DFT (PBE) predicts that the AuCu3-type YIn3(110) surface has a WF of 3.88 eV.

r2SCAN+rVV10 gives LiThPbSb (P4/nmm) a heat of formation of -0.73 eV/atom.

PBEsol predicts that Si: the Si(001) surface with 2 Cl and 2 H added, structure ba6a09 has an energy relative to the starting structure of 0.00 eV.

r2SCAN meta-GGA gives CdTe: CdTe with 1 As and 3 Se added, and 3 Te removed, in charge state +1, structure 92964d an energy relative to the starting structure of -0.06 eV.

r2SCAN+D4 predicts that kyawthuite (BiSbO4) (C2/c) has a heat of formation of -1.58 eV/atom.

r2SCAN (Freysoldt) gives Y2O3 with a vacant four-coordinated site next to gallium and magnesium under Δμ(O) = −2 eV conditions a first-electron thermal trap depth below the CBM of 1.45 eV and an effective electron correlation energy U of -0.554 eV.

r2SCAN meta-GGA gives zircon-type HoPO4 (remark: 4f levels left out) a calculated direct band gap of 6.91 eV.

PBEsol Born-Oppenheimer dynamics gives Al knocked out of GaAs at +2.5% strain an atomic displacement threshold energy (Ed) of 6.99 eV.